First-principles data

crystal	space group	functional	result
IrMn3Nb2	P63/mmc, hexagonal	r2SCAN	C* 3; L* value 81; CIE a* -1; color coordinate b* 3; minimum plasma frequency over polarization directions 1.20 eV; ratio of the second-largest to the largest principal plasma energy 0.92
Ni2In-type Co2Ge	-	r2SCAN	C* 5; L* value 76; CIE a* 2; color coordinate b* 5; minimum plasma frequency over polarization directions 1.86 eV; ratio of the second-largest to the largest principal plasma energy 0.79
MnCo2Ga4	P4/mmm	r2SCAN	C* 5; L* value 78.8; CIE a* -3; color coordinate b* 4; minimum plasma frequency over polarization directions 1.53 eV; ratio of the second-largest to the largest principal plasma energy 0.71
NiUZn	P-62m, hexagonal	r2SCAN	C* 3; L* value 80.3; CIE a* 0.00; color coordinate b* 3; minimum plasma frequency over polarization directions 1.71 eV; ratio of the second-largest to the largest principal plasma energy 0.92
Ti3Sn	Cmcm	r2SCAN	C* 1; L* value 76; CIE a* 0.00; color coordinate b* 1; minimum plasma frequency over polarization directions 1.39 eV; ratio of the second-largest to the largest principal plasma energy 0.96
Zr2CuGeSi3	Cmcm	r2SCAN	C* 1; CIE a* 0.00; minimum plasma frequency over polarization directions 2.09 eV; visible light transmittance of a film 10 nm thick 19 %; R(633 nm) 53 %; polarization-dependent reflectance difference (633 nm) 3 points
delafossite CrO2Pd	-	r2SCAN	C* 3; L* value 58; CIE a* -3; color coordinate b* -1; minimum plasma frequency over polarization directions 0.41 eV; ratio of the second-largest to the largest principal plasma energy 0.98
hexagonal GeMn3	P63/mmc, hexagonal	r2SCAN	C* 2; L* value 76; CIE a* 1; color coordinate b* 2; minimum plasma frequency over polarization directions 2.58 eV; ratio of the second-largest to the largest principal plasma energy 0.94
FeLaSi	P4/nmm, tetragonal	r2SCAN	C* 1; L* value 73; CIE a* 0.00; color coordinate b* 1.4; minimum plasma frequency over polarization directions 1.84 eV; ratio of the second-largest to the largest principal plasma energy 0.86
Bi2CoTi4	I4/mcm, tetragonal	r2SCAN	C* 4; L* value 75.9; CIE a* 3; color coordinate b* -1; minimum plasma frequency over polarization directions 0.52 eV; ratio of the second-largest to the largest principal plasma energy 0.30
Heusler GaMnRu2	Fm-3m, cubic	r2SCAN	C* 1; L* value 80.3; CIE a* 0.00; color coordinate b* -1; minimum plasma frequency over polarization directions 2.59 eV; ratio of the second-largest to the largest principal plasma energy 1
Al3Co4Ge	Pmmm, orthorhombic	r2SCAN	C* 1; L* value 73; CIE a* -1; color coordinate b* 1; minimum plasma frequency over polarization directions 3.01 eV; ratio of the second-largest to the largest principal plasma energy 0.94
IrTi5	Cmmm, orthorhombic	r²SCAN+D4	C* 6; L* value 78; CIE a* 2; color coordinate b* 5; minimum plasma frequency over polarization directions 2.60 eV; ratio of the second-largest to the largest principal plasma energy 0.85
Mn2Nb Laves phase	-	r2SCAN	C* 4; L* value 81; CIE a* 0.00; color coordinate b* 4; minimum plasma frequency over polarization directions 1.39 eV; ratio of the second-largest to the largest principal plasma energy 0.97
AsScTi	P4/nmm, tetragonal	r²SCAN+rVV10	C* 2; L* value 72; CIE a* 0.00; color coordinate b* 2; minimum plasma frequency over polarization directions 1.80 eV; ratio of the second-largest to the largest principal plasma energy 0.92
BFe5Si2	I4/mcm, tetragonal	r2SCAN	C* 4; L* value 77.6; CIE a* 0.00; color coordinate b* 4; minimum plasma frequency over polarization directions 1.26 eV; ratio of the second-largest to the largest principal plasma energy 0.95
Nb2Mn3Al	P63/mmc	r²SCAN+rVV10	C* 3; L* value 80; CIE a* 2; color coordinate b* 2; minimum plasma frequency over polarization directions 1.32 eV; ratio of the second-largest to the largest principal plasma energy 0.76
HoMn2	P63/mmc, hexagonal	r2SCAN	C* 3; L* value 76; CIE a* 2; color coordinate b* 3; minimum plasma frequency over polarization directions 0.93 eV; ratio of the second-largest to the largest principal plasma energy 0.82
Heusler CrRu2Sn	-	r2SCAN	C* 1; L* value 81; CIE a* 0.00; color coordinate b* 1; integrated solar absorptance A_sol of an optically flat surface 42 %; visible light transmittance of a film 10 nm thick 12 %
CoGeLa	P4/nmm, tetragonal	r2SCAN	C* 4; L* value 71.5; CIE a* 4; color coordinate b* -1; minimum plasma frequency over polarization directions 1.19 eV; ratio of the second-largest to the largest principal plasma energy 0.88